Calculated properties

PBEsol+D3(BJ)-ATM gives CsAgMgTe$_2$ in I$\bar{4}$m2, #119 (+3% uniaxial strain along [100], other dimensions held) a static relative permittivity of 10.3. DFT-PBEsol predicts that MgHfIrTl in F$\bar{4}$3m, #216 (remark: doubtful) has a static relative permittivity of 37.3. DFT-PBEsol gives Sb2InGaS6 in R3 (remark: doubtful) a static relative permittivity of 36.7. DFT-r2SCAN gives CdZn$_2$Te$_3$ in Cc, #9 (+1.5% biaxial strain in the (001) plane) a static relative permittivity of 11.0. r2SCAN+D4 gives CdGa$_2$O$_4$ in P$\bar{4}$2m, #111 (+2.4% biaxial strain in the (001) plane, other dimensions held) a static relative permittivity of 7.6. DFT-r2SCAN predicts that In$_2$AlGaSe$_6$ in P1, #1 (at 6 GPa) has a static relative permittivity of 10.6. DFT-PBEsol gives AlNbO$_4$ in P2/c, #13 (+2% biaxial strain in the (100) plane) a static relative permittivity of 26.1. Experimentally, unstrained AlNbO4 (C2/m) has a static permittivity of 12 (ceramic, at microwave frequency). DFT-r2SCAN predicts that orthorhombic CaGeO$_3$ perovskite (+0.5% uniaxial strain along [001]) has a static relative permittivity of 18.3. Measurements on CaGeO3 (perovskite, Pnma) find a static permittivity of 25 (approximate, decompressed high-pressure phase, infrared reflectivity). DFT-PBEsol gives Pb$_2$Cd$_2$S$_3$Se in R$\bar{3}$m, #166 (remark: doubtful) a static relative permittivity of 64.5. DFT-r2SCAN gives MgCd3Te3S in Cm a static relative permittivity of 9.6. DFT-r2SCAN gives Ga4AlP3As2 in R3m (+1.5% biaxial strain in the (10-10) plane) a static relative permittivity of 11.9. DFT-PBEsol gives KTlSeS in Ima2, #46 (+1.5% uniaxial strain along [010]) (remark: doubtful) a static relative permittivity of 12.6.